First-principles data

Crystal; System; Functional; Remark; Result
α-cristobalite SiO2(101) with 4.9 F per nm², then modified (O replaced by 2 F: 3.7 per nm²); recoil ejection of SiF3 from the surface, kick along the outward normal to the group SiF3 as a whole, which has 1 Si-O bond to the surface and whose Si lies 1.02 Å below the highest atom, 1.63 nm² cell at 0 K; r²SCAN molecular dynamics; "not checked against measurements; the threshold for a recoil of one of its atoms alone could be quite different"; threshold recoil energy for ejection of Si as SiF3O 10.6 eV
fluorinated monoclinic HfO2(001), with 7.6 bridging F per nm², then modified (added HF: 0.9 per nm²); recoil ejection of OH from the surface, OH launched as a whole along the outward normal, its O having 2 bonds to surface Hf and lying 0.96 Å below the outermost atom, 1.06 nm² surface cell, T = 0 K; r²SCAN molecular dynamics; "not checked against measurements; the threshold for a recoil of one of its atoms alone could be quite different"; "threshold recoil energy 7.26 eV; ratio of threshold recoil energy to frozen-atom removal energy 1.13"
fluorinated anatase TiO2(001), with 4.7 terminal F per nm²; recoil ejection of O from the surface, primary knock-on atom O, 1.90 Å deeper than the outermost atom, 3 O–Ti bonds to the slab, directed along the normal toward vacuum, 1.28 nm² cell, 0 K; r²SCAN molecular dynamics; not checked against measurements; "threshold recoil energy 13.2 eV; ratio of threshold recoil energy to frozen-atom removal energy 1.54"
dimerized Si(100) (2×1) carrying 0.8 F atoms/nm² on former OH sites of an adlayer of one OH and one H per dimer, with all OH lined up on one side of the row; recoil ejection of SiF from the surface, entire SiF fragment knocked perpendicularly away from the surface, initially held by 3 Si–Si bonds with its Si atom 2.11 Å lower than the highest atom, lateral cell area 1.18 nm², 0 K; r²SCAN molecular dynamics; "this method missed its lab check on differences between elements' cohesive energies; a weaker kick sends it skimming sideways, and might free it in the end; the threshold for a recoil of one of its atoms alone could be quite different"; "threshold recoil energy 8.47 eV; ratio of threshold recoil energy to frozen-atom removal energy 1.33"
initially bare amorphous InGaZnO4, then modified (added HCl: 1.7 per nm²); recoil ejection of Cl from the surface, kick along the outward normal to the Cl atom, which has 1 Cl-Ga bond to the surface and lies 0.61 Å below the highest atom, 1.16 nm² cell at 0 K; r²SCAN molecular dynamics; "not checked against measurements; a learned potential made the glass"; "threshold recoil energy 5.09 eV; ratio of threshold recoil energy to frozen-atom removal energy 1.17"
GaAs(100)-(2×2), ending in As-S pairs; recoil ejection of As from the surface, kick along the outward normal to the As atom, which has 2 As-Ga and 1 As-S bonds to the surface and is outermost, 1.28 nm² cell at 0 K; r²SCAN molecular dynamics; not checked against measurements; "threshold recoil energy 6.57 eV; ratio of threshold recoil energy to frozen-atom removal energy 1.29"